Computed values

* Ba5Mg6 (P-6m2): PET-OMat-S (machine-learned potential) Hill-averaged shear modulus G<sub>H</sub> 5.89 GPa, polycrystalline Young's modulus (Hill) 15.67 GPa, elastic stiffness c11 22.99 GPa, elastic stiffness c12 11.76 GPa, elastic stiffness c13 9.17 GPa, elastic stiffness c33 32.61 GPa
* rhombohedral ordered HgSe<sub>0.8</sub>Te<sub>0.2</sub> (R3m): Stillinger-Weber (force field) Hill-averaged shear modulus G<sub>H</sub> 17.07 GPa, polycrystalline Young's modulus (Hill) 45.85 GPa, elastic stiffness c11 72.19 GPa, elastic stiffness c12 37.06 GPa, elastic stiffness c13 35.27 GPa, elastic stiffness c33 78.01 GPa
* rhombohedral MgAl<sub>2</sub>GeO<sub>6</sub> (R3): PBEsol Hill-averaged shear modulus G<sub>H</sub> 125.9 GPa, polycrystalline Young's modulus (Hill) 315.5 GPa, elastic stiffness c11 404.5 GPa, elastic stiffness c12 148.3 GPa, elastic stiffness c13 106.1 GPa
* hexagonal NbZnGa (P6<sub>3</sub>/mmc): PET-OMat-S (machine-learned potential) Hill-averaged shear modulus G<sub>H</sub> 62.23 GPa, polycrystalline Young's modulus (Hill) 161.4 GPa, elastic stiffness c11 193.6 GPa, elastic stiffness c12 96.65 GPa, elastic stiffness c13 104.0 GPa, elastic stiffness c33 195.8 GPa
* hexagonal scandium arsenide (ScAs) (P6<sub>3</sub>/mmc), on the lattice of ScSb: PET-OMat-S (machine-learned potential) Hill-averaged shear modulus G<sub>H</sub> 30.35 GPa, polycrystalline Young's modulus (Hill) 66.04 GPa, elastic stiffness c11 63.67 GPa, elastic stiffness c12 10.36 GPa, elastic stiffness c13 -1.89 GPa, elastic stiffness c33 102.4 GPa
* trigonal Pb<sub>5</sub>CdSeTe<sub>5</sub> (P3m1): PET-OMAD-S (machine-learned potential) Hill-averaged shear modulus G<sub>H</sub> 15.43 GPa, polycrystalline Young's modulus (Hill) 41.34 GPa, elastic stiffness c11 58.61 GPa, elastic stiffness c12 33.50 GPa, elastic stiffness c13 36.24 GPa, elastic stiffness c33 56.63 GPa
* rhombohedral ordered Sn<sub>0.5</sub>Ge<sub>0.25</sub>Si<sub>0.25</sub> (R3m): PET-MAD-S 1.6 (machine-learned potential) Hill-averaged shear modulus G<sub>H</sub> 25.68 GPa, polycrystalline Young's modulus (Hill) 66.26 GPa, elastic stiffness c11 88.84 GPa, elastic stiffness c12 35.02 GPa, elastic stiffness c13 31.46 GPa, elastic stiffness c33 100.7 GPa
* hexagonal MgHfTe<sub>2</sub> (P6<sub>3</sub>/mmc): PET-OMat-S (machine-learned potential) Hill-averaged shear modulus G<sub>H</sub> 33.67 GPa, polycrystalline Young's modulus (Hill) 86.38 GPa, elastic stiffness c11 106.6 GPa, elastic stiffness c12 44.08 GPa, elastic stiffness c13 49.21 GPa, elastic stiffness c33 98.82 GPa